DFT results

Within r²SCAN+rVV10, KV(BO3)2 (R-3) is found to have a net magnetic moment of 0.00 μB/atom. WPN3 (P-62m) was studied in r²SCAN, where its formation energy equals -0.40 eV/atom. Co2PtBe2 (I4/mmm) (double counting: fixed, kelvin: 600) was studied in PBEsol+DMFT at 600 K with a fixed double counting, paramagnetic, where its paramagnet's gap by DMFT equals 0.0 eV, its mass enhancement by DMFT equals 2.1, its electronic heat capacity coefficient γ by DMFT, per formula unit equals 45.3 mJ/(mol K²), its paramagnet's largest lasting local moment along one axis by DMFT equals 0.6 μB and its largest instantaneous local moment along one axis by DMFT equals 1.49 μB. Within HSE, RbBiF6 (Fm-3m) is found to have a net magnetic moment of 0.00 μB/atom. Within r²SCAN+U, Sr2MnWO6 (R-3) is found to have a density of 6.86 g/cm³. Experiment gives Sr2MnWO6 (cubic, (NH4)3FeF6 type, Fm-3m) a density of 6.59 g/cm³ (calculated from lattice constant). Within HSE, BeB2N2 (P3m1) is found to have a theoretical least direct gap of 4.51 eV and a density of 3.05 g/cm³. Within r²SCAN+U, Ni12Fe7O24 (C2/m) is found to have a density of 5.66 g/cm³, an energy above competing phases of 23 meV/atom and a states at Fermi level of 0.20 per eV per atom. LiFe3Co3P4 (P-6m2) was studied in r²SCAN, where its net magnetic moment equals 0.00 μB/atom. CsSmSe2 (R-3m) was studied in r²SCAN, where its density equals 5.39 g/cm³ and its energy above competing phases equals -87 meV/atom. Within r²SCAN+D4, GaBr3 (I222) is found to have a formation energy of -0.91 eV/atom. Measurements on GaBr3 (phase not stated) find a formation enthalpy of -92.4 kcal/mol (298 K). Within RPBE, LiNiPO4·3H2O (P3) (compare: mixture) is found to have a volume in RPBE of 8.96 Å³ per atom, a formation energy in RPBE of -1.221 eV per atom and a largest moment on an atom in RPBE of 1.64 μB. Within r²SCAN, KCoAs (P4/nmm) is found to have a formation energy of -0.33 eV/atom. Within r²SCAN0, Li3PO4 (I-42m) is found to have a formation energy of -2.62 eV/atom. In experiments on Li3PO4 (phase not stated), the formation enthalpy is -2095.8 kJ/mol (298.15 K). K2LiCoH6 (P-3m1) was studied in GGA-PBE, where its density equals 1.89 g/cm³, its energy above competing phases equals -149 meV/atom and its cohesive energy equals 2.51 eV/atom. Ag2SrSnSe4 (I222) was studied in HSE, where its net magnetic moment equals 0.00 μB/atom. Within r²SCAN+rVV10, Cs2AuBi (Cmme) is found to have a theoretical band gap of 1.05 eV. NaZnP (P4/nmm) (gap: HSE06, wavelength: 589, thickness: 500) was studied in an independent-particle absorption spectrum (r²SCAN, shifted to HSE06's gap), where its theoretical height of the onset of absorption above the band gap equals 0.53 eV, its refractive index at 589 nm equals 3.13 and its birefringence at 589 nm equals 0.267. NiFeF5 (C2) was studied in r²SCAN+U, where its largest atomic moment equals 3.99 μB, its magnetisation equals 0.00 T and its lead of parallel spins over the best other order equals -60 meV per magnetic atom. Within GGA-PBE, half-Heusler HfNiSn (F-43m) is found to have a formation energy of -0.62 eV/atom. Within GGA-PBE, LaBeAl (P-6m2) is found to have a net magnetic moment of 0.11 μB/atom. ThRh3CdS2 (R-3m) was studied in GGA-PBE, where its net magnetic moment equals 0.00 μB/atom. Within r²SCAN, Rb2NpO4 (I4/mmm) is found to have a volume of 18.6 Å³/atom. Within HSE, LiAl(SO4)2 (C2) is found to have a theoretical band gap of 7.69 eV. Within r²SCAN, RhPtGe (P-62m) is found to have a bulk modulus of 208 GPa. Within GGA-PBEsol, Cs4Au3I13 (Im-3) is found to have a density of 5.42 g/cm³. Within r²SCAN, NiPdSi (Pnma) (no spin) is found to have a bulk modulus of 203 GPa. Within GGA-PBE, UBe2Ge2 (I4/mmm) is found to have a volume of 15.5 Å³/atom. Within r²SCAN+U, CoICl (I212121) is found to have a net magnetic moment of 0.00 μB/atom. perovskite LaNiO3 (R-3c) was studied in r²SCAN+U, where its largest atomic moment equals 1.22 μB, its magnetisation equals 0.20 T and its size of the spin polarisation at Fermi level equals 100 %. Within r²SCAN, RbLiBr2 (Cmcm) is found to have a density of 3.31 g/cm³, an energy above competing phases of -5 meV/atom and a cohesive energy of 3.12 eV/atom. Lu4Pt7Ge6 (Im-3m) was studied in r²SCAN, where its volume equals 17.5 Å³/atom. Li2SrCa2O4 (R-3m) was studied in r²SCAN, where its net magnetic moment equals 0.00 μB/atom.